Simulation summary

- Au14 Mg1 Mn1 (space group P4/mmm): r2SCAN a 5.829 angstrom, lattice constant c 8.176 angstrom
- Sc8 Se1 Si3 Te4 (space group R-3m), Mo$_{\mathrm{Sc}}$ (next to 3 Si and 3 Te), 1 in every 16 substituted: r2SCAN a 7.941 angstrom, lattice constant c 19.97 angstrom, average nearest-neighbor distance at the 6-coordinate dopant site 2.775 angstrom, relative change in volume per atom -1.439 %
- trinickel tetrasulfide (space group I4$_1$/amd), Mn$_{\mathrm{Ni}}$ (4-fold site), 1 in every 12 substituted: r2SCAN a 6.623 angstrom, lattice constant c 9.408 angstrom, average nearest-neighbor distance at the 4-coordinate dopant site 2.098 angstrom, relative change in volume per atom -0.205 %
- La3 O12 Sr1 Ti4 (space group Pmm2), F$_{\mathrm{O}}$ (site 2 of 6), 1 in every 24 substituted: r2SCAN a 5.565 angstrom, cell parameter along the b axis 7.857 angstrom, lattice constant c 5.602 angstrom, average nearest-neighbor distance at the 2-coordinate dopant site 2.122 angstrom, relative change in volume per atom 0.770 %
- stannite CCdTS (space group I-42m), As$_{\mathrm{Cd}}$, 1 in every 4 substituted: r2SCAN a 5.647 angstrom, lattice constant c 10.70 angstrom, average nearest-neighbor distance at the 4-coordinate dopant site 2.509 angstrom, relative change in volume per atom 0.519 %
- In1 Li1 Ni1 Zr1 (space group F-43m): r2SCAN a 6.314 angstrom
- 1T-tantalum(IV) sulfide, La$_{\mathrm{Ta}}$, 1 in every 9 substituted: r²SCAN+D3(BJ) a 3.475 angstrom, lattice constant c 5.866 angstrom, average nearest-neighbor distance at the 6-coordinate dopant site 2.749 angstrom, relative change in volume per atom 5.668 %
- Fe7 Ni2 (space group P-3m1), Cu$_{\mathrm{Ni}}$, 1 in every 8 substituted: PBEsol a 3.984 angstrom, lattice constant c 7.286 angstrom, average nearest-neighbor distance at the 8-coordinate dopant site 2.448 angstrom, relative change in volume per atom 0.109 %
- Ge2 O8 Si1 Sn1 (space group Cmmm): PBEsol a 6.235 angstrom, cell parameter along the b axis 6.347 angstrom, lattice constant c 5.866 angstrom
- Ge1 Si3 (space group Cmcm), C$_{\mathrm{Ge}}$, doped at 1 in 8, biaxially strained by +2.4% in the (010) plane: PBEsol a 7.947 angstrom, cell parameter along the b axis 10.48 angstrom, lattice constant c 3.974 angstrom, average nearest-neighbor distance at the 4-coordinate dopant site 2.034 angstrom, relative change in volume per atom -2.882 %
- mullite-type Bi$_2$Al$_4$O$_9$, Ti$_{\mathrm{Bi}}$, 1 in every 4 substituted: HSE06 a 7.702 angstrom, cell parameter along the b axis 8.064 angstrom, lattice constant c 5.715 angstrom, average nearest-neighbor distance at the 4-coordinate dopant site 1.972 angstrom, relative change in volume per atom -0.860 %
- In5Se8 (space group I-4m2): r2SCAN (remark: doubtful: the cells may differ in a second way, such as a distortion that only some of them made, so their differences needn't come from the stated change) a 7.766 angstrom, lattice constant c 11.81 angstrom